Simulation summary

gaseous Al(CH3CH(CH3)O)(N(CH3)2)(CH3)
functional: ωB97X-D3(BJ)
dipole moment: 0.89 D

amorphous indium gallium oxide with an atomic In:Ga ratio of 1:1, In atom (bonded to 5 O; to 6 O without the defect; 2.54 Å from the defect) at an O vacancy (charge 0; the missing O was bonded to 3 In and 1 Ga; nearest metals Ga at 1.7 Å, In at 2.0 Å, In at 2.5 Å, In at 2.7 Å and In at 3.2 Å)
functional: DFT (r2SCAN)
remark: such values missed their lab check, which had only other elements; a learned potential made the glass; it may ionize in a larger cell
nuclear quadrupole interaction constant C_Q(¹¹⁵In): -137 MHz
asymmetry parameter η of the electric field gradient tensor: 0.29

O vacancy in amorphous In–Zn–O with a cation ratio In:Zn of 1:5, simulation cell of 150 atoms, sample ID 5
functional: DD-PBE0 + transition-state theory with r2SCAN prefactors
remark: a learned potential made the glass; not checked against measurements; the highest saddle's energy is only estimated
activation energy for defect diffusion (charge +2, 100–400 °C): 1.35 eV
log D0 (base 10, D0 in cm²/s) from the Arrhenius relation D = D0 exp(-Ea/kT), q = +2, 100 to 400 °C: -0.5

hydrogen-terminated Si(001)-2×1 surface, reaction Si2Cl6(g) + H* → SiCl3* + SiHCl3(g) (exchange with a surface group; the two bonds swap partners) at a surface Ge atom next to Si, 2.36 nm² supercell
functional: r2SCAN+rVV10
remark: not checked against measurements; a lower path may exist
energy barrier relative to the adsorbed reactants: 2.32 eV
TS energy relative to isolated reactants: 1.84 eV
reverse energy barrier from the product state before desorption: 2.79 eV
overall activation energy (maximum energy increase from any state to any later state, including desorption): 2.32 eV

gaseous InHCl2, name: dichlorohydridoindium
functional: r2SCAN-D4//ωB97X-D3(BJ)
remark: not checked against measurements
vertical IE: 10.73 eV
adiabatic IE: 10.30 eV
VEA: 0.55 eV
electron affinity E(optimized neutral) − E(optimized anion): 1.82 eV
vertical detachment energy of the anion: 2.78 eV

Ce-doped polar orthorhombic Hf0.5Zr0.5O2 (Pca2₁) with Ce on 18.8% of cation sites, no applied stress, random alloy modelled by one Hf13Zr13Ce6O64 SQS, single-domain, axis convention: 1 the longest axis, 3 parallel to P on the fluorite-referenced branch
functional: r2SCAN+rVV10
remark: not checked against measurements
e33: -1.54 C/m²
e31: -1.15 C/m²
e32: -1.50 C/m²
e15: -0.11 C/m²
e24: 0.70 C/m²

aqueous cleavage of the Si-N bond of Si(NH2)3-NH2 (a cluster model of silicon nitride) by NH2OH (by its O), with 3 extra explicit water molecules and 1 M etchant, via an associative route other than the lowest route identified
functional: PBE0-D3(BJ)/SMD//B3LYP-D4
remark: this method missed its lab check; ωB97M-V's Si-N barriers are far below those from measured etch rates
Gibbs free energy barrier at 25 °C (largest rise from the reactants or any preceding minimum): 63.3 kJ/mol

*Al(CH3)3Cl + *TaCl4 → *Al(CH3)2Cl + *Ta(CH3)Cl4 on Al-terminated Al3Ta(110)
functional: harmonic transition-state theory on rev-vdW-DF2
remark: this method missed its lab check on barriers; the program warned about an electronic state
log10(kf/s⁻¹) at 200 °C, per site at unit coverages: -2.6
log10(kf/s⁻¹) at 300 °C, per site at unit coverages: -0.1
log10(kf/s⁻¹) at 400 °C, per site at unit coverages: 1.7

Pt(MeCp)Me3 adsorbed on bare Rh(111), coverage 1.01 per nm², intact
functional: vdW-DF2
remark: partly dissociated, with a bond stretched by over 18%
shortest Pt(adsorbate)-Rh(surface) bond length: 2.72 angstrom

low-density a-InGaZnO4 model with ρ = 5.53 g·cm⁻³, O atom (of a hydroxyl; neighbours In at 2.08 Å (which has 4 O), In at 2.15 Å (5 O); H at 0.981 Å; 0.98 Å from the defect) at an O vacancy holding two H (charge +2; as one H on metal and a hydroxyl; the missing O was bonded to 4 In; nearest metals In at 2.3 Å, In at 2.3 Å, In at 2.3 Å, In at 2.6 Å and Ga at 3.6 Å)
functional: LAK ΔSCF on r2SCAN geometries
remark: a learned potential made the glass; without the cell's charged background, about 0.2 eV higher per unit of positive charge
oxygen 1s core-level binding energy minus its mean value in the film without defects: 1.21 eV

θ-Al2O3 in C2/m, Mg on Al's site next to a vacancy of Al, in the lowest form on its migration path
functional: DFT (r2SCAN)
remark: a rival form or path lies close; the pair may not be bound; an unsure charge correction; not checked against measurements
relaxation volume (charge state -4, electron reservoir at the VBM): 4.9 Å^3
charge-state -4 relaxation volume, Fermi level pinned to the conduction band edge: -23.9 Å^3

amorphous indium gallium oxide with an atomic In:Ga ratio of 1:5, O atom (bonded to 3 Ga; 2.65 Å from the defect) at an O vacancy holding two H (charge 0; as two H on metals; the missing O was bonded to 3 Ga; nearest metals Ga at 2.0 Å, Ga at 2.0 Å, Ga at 2.5 Å, Ga at 3.2 Å and Ga at 3.6 Å)
functional: DFT (r2SCAN)
remark: such values missed their lab check; a learned potential made the glass
¹⁷O quadrupolar coupling constant C_Q: 5.60 MHz
asymmetry parameter η of the electric field gradient tensor: 0.82

Ca and Si co-doped wurtzite Al0.67Sc0.33N (8.33% and 8.33% of cation sites, respectively), 0 GPa, Al24Sc16Si4Ca4N48 quasirandom supercell, single configuration
functional: DFT-LDA
remark: the same calculation in r2SCAN+rVV10 missed its lab check
high-frequency dielectric constant perpendicular to the c axis: 5.53
high-frequency dielectric constant parallel to the c axis: 5.78

quartz (silica) in P3221, trigonal, Y atom occupying a Si lattice site, charge 0, spin 1/2, about C1 symmetry, nucleus: O with 1 Si at 1.58 Å and 1 Y at 2.07 Å, 2.83 Å from the atom with the most spin
functional: r2SCAN on HSE06 geometries
oxygen-17 quadrupole coupling constant (QCC): -2.17 MHz
integrated spin magnetization in the atom's Voronoi volume: 0.050 electrons

antipolar Pbca HfO2 (100) slab in vacuum (6 cation layers), 10.0 x 5.2 x 5.0 Å reference cell for hkl, uncovered surfaces
functional: r2SCAN+rVV10
remark: not checked against measurements
average net cation charge from Bader analysis in cation layer 1 from the surface, mean of both surfaces: 2.57 e
average net cation charge from Bader analysis in cation layer 2 from the surface, mean of both surfaces: 2.65 e
average net cation charge from Bader analysis in cation layer 3 from the surface, mean of both surfaces: 2.66 e

gaseous Mo(iPrCp)2H, name: hydridobis(isopropylcyclopentadienyl)molybdenum
functional: binary-encounter-Bethe (BEB) theory on Hartree-Fock orbitals with an ωB97M-V threshold
remark: not checked against measurements; Hartree-Fock's electronic state may differ from DFT's
maximum total electron ionization cross section σ_max: 43.1 Å²
energy of the electron-impact ionisation cross-section maximum: 73 eV